Computed values

## Fr2KAgF6 (space group Fm-3m), V(F) (q = 0) defect, 30-atom cell
PBEsol results
average DOS within approximately ±0.4 eV of the Fermi level: 0.477 states/eV per atom

## Hf6PdIn2 (space group P-62m), V(In) (q = 0) defect, 27-atom cell
PBEsol results
average DOS within approximately ±0.4 eV of the Fermi level: 1.006 states/eV per atom